{"compound": "monoclinic HfO2", "system": "pair made of a tantalum atom occupying a hafnium lattice site and a magnesium atom occupying a hafnium lattice site, charge -2, spin 1/2, about C1 symmetry, nucleus: O with 3 Hf at 2.11 to 2.26 Å and 1 Ta at 2.21 Å, 2.21 Å from the atom with the most spin", "method": "r²SCAN on HSE06 geometries", "remark": "in a test radical the isotropic part was over 25% off the all-electron value", "isotropic ¹⁷O hyperfine coupling a [MHz]": -3.29, "axial ¹⁷O hyperfine coupling b (A∥ = a + 2b) [MHz]": -3.91}